Within r²SCAN, La on Mo's site in amorphous MoN (mean over sites) (remark: not checked against measurements; a learned potential made the glass) is found to have a substitutional formation energy referenced to bulk La and bulk Mo of -0.31 eV.
Within DLPNO-CCSD(T)/CBS//B3LYP-D4 plus ωB97M-V/SMD solvation, the aqueous reaction HBr + AlCl2(PH2)(H2O) → PH3 + AlBrCl2(H2O) (undissociated molecules at 1 mol/L in pure water, no explicit solvent) (remark: checked against only a few measurements) is found to have a free energy of reaction ΔGr (T = 25 °C) of -115.5 kJ/mol.
A C atom (bonded to H, O and 2 C) of intact adsorbed AlMe2(OiPr) on bare monoclinic ZrO2(-111) (coverage 0.75 per nm²) was studied in PBEsol ΔSCF on r2SCAN+rVV10 geometries (remark: not checked against measurements), where its carbon 1s core-electron binding energy shift (ΔCEBE) relative to C bonded to H, O and 2 C in gaseous (CH3)2AlOCH(CH3)2 equals -0.38 eV.
The Si–Si complex (Si_B–Si_B) in cubic BN (No. 216) (net charge +1, spin state S = 1/2, defect symmetry ~C2v) was studied in r2SCAN on HSE06 geometries, where its N↑ − N↓ summed over all B atoms equals 0.24 electrons, its N↑ − N↓ summed over all N atoms equals 0.33 electrons and its N↑ − N↓ summed over all Si atoms equals 0.42 electrons.
Ti at the Mg position in MgO (charge state +1, 1 unpaired electron) was studied in PBEsol (partly with r2SCAN force constants) + T-matrix (remark: not checked against measurements; the defect's scattering is probably a little low; a charged defect's resonance can depend on the cell's size; leaves out scattering by the defect's spin or reorientation; sensitive to a small gap between the defect's levels), where its lowest resonance frequency of phonon scattering from scattering phase shifts, sharp and broad resonances alike equals 11 THz.
Cd at the Al position in α-Al2O3 (No. 167) (charge 0, spin 1/2, about C1 symmetry, nucleus: O with 3 Al at 1.82 to 1.95 Å and 1 Cd at 2.23 Å, 2.67 Å from the atom with the most spin) was studied in PBEsol on HSE06 geometries (remark: the sign means little, as η is near 1), where its ¹⁷O quadrupolar coupling constant CQ equals 1.55 MHz.
planar-constrained hexagonal h-AlN with 16.7% of the cations replaced by Ca and 16.7% by Ti (lattice-matched in plane to wurtzite (0001), biaxially strained by 0%, one SQS supercell (Al32Ca8Ti8N48)) was studied in PBEsol (remark: not checked against measurements), where its energy relative to the wz film equals 289.3 meV per formula unit.
The N–Y complex (N_O–Y_Ti) in anatase TiO2 (charge -1, spin 1/2, about C2v symmetry, nucleus: Ti with 5 O at 1.92 to 1.99 Å and 1 N at 1.97 Å, 1.97 Å from the atom with the most spin, mean of 2 alike) was studied in DD-PBE0 on HSE06 geometries (remark: this charge is never the stable one), where its A_iso(⁴⁷Ti) equals 4.46 MHz, its ⁴⁷Ti anisotropic hyperfine coupling b (A∥ = a + 2b) equals -0.31 MHz, its CQ(⁴⁷Ti) equals -9.01 MHz and its atomic spin population (Voronoi partitioning) equals -0.021 electrons.